Formula	Space group	Functional	Volume [Å³/atom]
TlCdFBr₂	P2₁/m	vdW-DF-cx	26.9